Computed values

At the RPBE//rev-vdW-DF2 level, the reaction CH3CH2I* → C2H5* + I* on Ru(0001) precovered with 2.5 acac per nm² (1.59 nm² cell, acac: acetylacetonate) (remark: not checked against measurements) shows an energy of reaction with all species adsorbed separately of -2.06 eV. At the RPBE on r2SCAN+rVV10 geometries level, a short-circuited Pt(111)/Hf0.5Zr0.5O2(001)/Pt(111) capacitor with a polar Pca2_1 film (8 cation planes thick, ordered alloy, fcc Pt strained to fit the film, abrupt single-domain model, polarization counted from cubic fluorite) (remark: not checked against measurements; the electrode is strained by up to 5.7%; an electrode reconstructed) shows an internal electric field along the film normal (positive along the polarization) of 2.3 MV/cm. According to ωB97M-V/SMD//B3LYP-D4 with no outer waters, the aqueous conversion of [Co(C5H7NO4)(H2O)3] (octahedral, quartet, ligand bound by 1 amine N and 2 carboxyl O) to [Co(C5H7NO4)(H2O)4] (octahedral, quartet, ligand bound by 1 amine N and 1 carboxyl O) (balanced by liquid water; ligand, in any protonation state: L-glutamate) (remark: not checked against measurements) has a ΔG⦵ at 25 °C of 29.4 kJ mol⁻¹. At the hybrid DFT (HSE06) level, an adsorbed F atom on suspended monolayer MoS2 (2H phase) under 2% biaxial compression (remark: such values missed their lab check) shows a (0/+) CTL above the VBM of 0.81 eV, a donor ionization energy (0/+) of 1.69 eV, a (+1/0) transition level referenced to vacuum of -5.48 eV, an acceptor ionization energy (-/0) of 1.39 eV, a (-/0) CTL below the CBM of 1.11 eV and a (0/-1) transition level referenced to vacuum of -4.90 eV. At the r2SCAN+rVV10 level, a single yttrium atom on the (100) face of tungsten (remark: the slab's magnetism may be an artefact) shows a distance to the closest W atom at the transition state for the easiest surface hop of 2.83 angstrom, a zTS − z_top(clean) for the lowest-barrier hop of 2.15 angstrom, a q_Bader(TS), lowest-barrier hop of 1.23 e and an absolute value of the Hirshfeld-projected spin moment on the adatom, easiest-hop TS of 0.22 Bohr magnetons. At the r2SCAN+rVV10 level, a C atom (in C2H6N; bonded to 2 H and N, and to N of the surface) of reacted Sn(NMe2)4 (split into C4H12N2Sn (on Al and N), C2H6N (on Al and N) and C2H6N (on Al)) on clean AlN(10-10) (coverage 0.59 per nm²) (remark: other products may be lower) shows a C–H bond length of 1.10 angstrom, a C–N bond length of 1.50 angstrom, an adsorbate–surface C–N bond length of 1.48 angstrom and a height along the surface normal, measured from the adsorbate-free slab's topmost heavy atom of 1.4 angstrom. According to DFT (r2SCAN), a nitrogen interstitial complexed with an aluminum vacancy (N(i)–V(Al)) in Al5W in No. 182 (vacancy on the 6g Al site) (remark: probably only metastable against splitting into two defects) has a defect relaxation volume (216-site supercell) of 2.9 Å3, a d_min(defect–Al) of 1.82 angstrom and a N defect to vacant-site-center distance of 1.65 angstrom. According to HSE06 ΔSCF on r2SCAN geometries, Hf on Al's site next to interstitial H in rhombohedral LaAlO3 in R-3c (charge 0, atom: O with 1 Al at 1.85 Å, 1 Hf at 2.02 Å and 4 La at 2.55 to 3.00 Å, 2.0 Å from the defect) (remark: such values missed their lab check) has a binding-energy shift of the O 1s photoemission peak from its position in the defect-free material of 0.30 eV. At the DD-r2SCAN level, diffusion of interstitial tantalum in theta-Al2O3 (path: the lowest for long-range travel along one line, charge +2) (remark: a rival form or path lies close; not checked against measurements) shows an activation volume for migration (positive when the barrier increases with pressure) of 0.2 Å3. At the r2SCAN+rVV10 with PBEsol's Born charges and ε∞ level, SrTiO3 perovskite (2 Er_Ti + 1 O vacancy per 8 f.u.) (lowest arrangement found, stress-free, space group P1, pseudocubic axes a ≤ b ≤ c, single domain at 0 K and fixed strain) (remark: this method missed its lab check; the cell is polar, so this may be a frozen ferroelectric's response; omits the quantum motion that keeps real SrTiO3 non-polar) shows a relative permittivity εr in the b direction from the D–E chord between ±1 MV/cm of 40.3, a field-induced polarization at 1 MV/cm along the b axis, for the stiffer field polarity of 3.03 μC/cm2, a stored energy density U under an electric field of 1 MV/cm in the less polarizable sense along b of 1.48 J/cm³, an induced dipole moment per unit volume at 1 MV/cm along the dielectrically softer sense of b of 3.92 μC/cm2 and a stored energy density at 1 MV/cm along the b axis for the softer field polarity of 2.11 J/cm³. At the harmonic transition-state theory on RPBE//rev-vdW-DF2 level, the reaction HCOOH* → HCOO* + H* on Rh(211) precovered with 1.7 acac per nm² (1.78 nm² cell, acac: acetylacetonate) (remark: any barrier to entering the layer is left out) shows a log10(reaction probability per collision from the gas) at 300 °C, site blocking by the layer ignored of -3.3. According to LAK on r2SCAN geometries, sulfur-doped silicon (Fd-3m) with a substitutional dopant concentration of 7.7×10²⁰ cm⁻³ (1.56 at.%) (periodic array of neutral dopants, at the undoped r2SCAN lattice, no spin-orbit coupling) (remark: not checked against measurements; its carriers are neither clearly free nor bound; the conduction band edge is ill-defined) has a ΔEC on doping, lowest sublevel of the split edge of -0.273 eV, a lowest-sublevel spectral weight of the split conduction band minimum (CBM) of 47 %, a doping-induced shift of the second-lowest level of the split conduction band edge of -0.004 eV, a spectral weight of the second-lowest level formed by splitting of the conduction band edge Ec of 23 %, a doping-induced shift of the third-lowest sublevel of the split conduction band edge of 0.259 eV and a SW of the third-lowest conduction-band-edge sublevel of 27 %. At the DFT (LDA) level, Al,F-codoped polar orthorhombic Hf0.5Zr0.5O2 (Pca2₁) with Al on 6.25% of cation sites and F on 3.12% of anion sites (stress-free, one quasi-random Hf15Zr15Al2O62F2 cell, uniform polarization reversal through the tetragonal structure) (remark: the same calculation in r2SCAN+rVV10 missed its lab check; the tetragonal structure is distorted; real films switch at far lower fields) shows an intrinsic coercive field from the maximum slope of the switching path, forward of 11.7 MV/cm and an intrinsic coercive field from the maximum slope of the switching path, backward of 11.5 MV/cm. According to optB88-vdW//rev-vdW-DF2, MoF6 adsorbed on Mo(321) precovered with 5.4 Si per nm² (1.11 nm² cell) (remark: the same calculation in rev-vdW-DF2 missed its lab check on clean surfaces) has an adsorbate binding energy (negative = attractive) of -2.24 eV. At the r2SCAN+rVV10 level, anatase TiO2 (101) (bulk I41/amd, free-standing slab, 6 cation layers) (2×1 cell, bare, doped with 2 Dy for Ti and 1 O vacancy per 39 Å² cell, dopants in the middle layers) (remark: not checked against measurements) shows a mean effective coordination number (ECoN) of Dy of 5.55, an average Dy–ligand distance in the first coordination shell of 2.244 angstrom, a mean Bader charge qB of dysprosium of 2.14 e, a shortest Dy–Dy distance of 3.46 angstrom, a shortest Dy–V_O distance of 0.95 angstrom and a bond-vector change averaged over bonds far from the dopants of 0.05 angstrom. According to r2SCAN+rVV10//rev-vdW-DF2, the dissociation of Ti(CH3)Cl* into TiCl* and CH3* on the Al-terminated Al3Ti(110) slab precovered by Al(CH3) at 5.7 per nm² (1.4 nm² cell) (remark: the same calculation in rev-vdW-DF2 missed its lab check on clean surfaces' barriers; the layer rearranges into a lower form than its reference; the layer has a lower arrangement that the search missed; the saddle has no imaginary mode on a rigid slab; the search may have missed a lower arrangement of the layer) has a reverse activation barrier from the separately adsorbed products of 0.78 eV. At the ωB97M-V/SMD//B3LYP-D4 level, the first intermediate in the aqueous cleavage of the Si-H bond of Si(OH)3-H by NH2O⁻ (3 further explicit waters, etchant at 1 mol/L, associative path; at this point: adduct) shows a Si-H Wiberg bond order (bond to the leaving group) of 0.78, an intrinsic atomic orbital (IAO) charge on the Si center of 1.62 e and an IAO charge on the leaving H of -0.28 e. According to harmonic transition-state theory on RPBE//rev-vdW-DF2, the reaction Al(N(CH3)2)3* → Al(N(CH3)2)2* + N(CH3)2* on Al/Ni-terminated NiAl(110) precovered with 4.3 N(CH3)2 per nm² (1.64 nm² cell) (remark: the barrier may be far too high, as the path may not begin at the reactant's lowest pose; the saddle has no imaginary mode on a rigid slab; the layer rearranges into a higher form than its reference, and a lower one may exist; the search may have missed a lower arrangement of the layer; may be too fast, as any rise to the separated fragments isn't counted; the reactant is unbound in this method, so this means little) has a log10 of the forward rate coefficient in s⁻¹ at 200 °C of -51.4, a log10 of the forward rate coefficient in s⁻¹ at 300 °C of -41.1 and a log10 of the forward rate coefficient in s⁻¹ at 400 °C of -33.8. According to DFT (r2SCAN), an O atom (neighbours Ga at 1.85 Å (which has 4 O), Ga at 1.90 Å (4 O), Zn at 1.92 Å (4 O); 2.28 Å from the defect) at an O vacancy (charge 0; the missing O was bonded to 1 In, 1 Ga and 2 Zn; nearest metals In at 1.5 Å, Zn at 1.8 Å, Ga at 2.0 Å, Zn at 2.5 Å and Ga at 3.6 Å) in amorphous In-Ga-Zn-O (In:Ga:Zn = 1:3:2) (remark: such values missed their lab check; a learned potential made the glass) has a C_Q(¹⁷O) of 5.18 MHz and an asymmetry parameter η of the electric field gradient tensor of 0.59. According to r2SCAN+rVV10, the ligand transfer F* + HBr → Br* + HF, which hands Br to a top Hf atom (originally bonded to 6 F) on amorphous-state HfF4 (1.39 nm² cell) (remark: one site of one small amorphous model) has a new bromine–hafnium bond length in the product of 2.46 angstrom. According to r2SCAN on HSE06 geometries, a substitutional iron impurity at the gallium site complexed with a substitutional zinc impurity at the gallium site (FeGa–ZnGa) in hexagonal GaN (charge -1, spin 5/2, about Cs symmetry, nucleus: Ga with 4 N at 1.91 to 1.96 Å, 3.19 Å from the atom with the most spin, mean of 2 alike) has a ⁶⁹Ga quadrupole coupling constant of -10.6 MHz and a net unpaired spin inside the atomic Voronoi polyhedron of 0.010 electrons. At the rev-vdW-DF2 level, AlH(N(CH3)2)* → Al(N(CH3)2)* + H* on the Al/Ru-terminated RuAl(110) surface (remark: this method puts whole depositions too far uphill) shows an energy of reaction with all species adsorbed separately of 0.11 eV. At the optB86b-vdW on r2SCAN geometries level, diffusion of interstitial lithium in Hf in No. 194 (remark: not checked against measurements; activation energies built on it missed their lab check) shows an Em along [001] of 0.20 eV and a migration barrier in all three dimensions of 0.60 eV. According to LAK on r2SCAN geometries, an O atom (neighbours Ga at 1.85 Å (which has 4 O), Ga at 1.88 Å (4 O), Ga at 1.98 Å (4 O); 5.57 Å from the defect) at an O vacancy (charge +1; the missing O was bonded to 3 Ga; nearest metals Ga at 1.9 Å, Ga at 2.2 Å, Ga at 3.1 Å, Ga at 3.1 Å and Ga at 3.2 Å) in glassy Ga2O3 (remark: a learned potential made the glass; this form is never the stable one in HSE06) has a site-projected s spin magnetisation (PAW sphere) of 0.016 electrons and an on-site p spin magnetisation within the PAW radius of 0.073 electrons.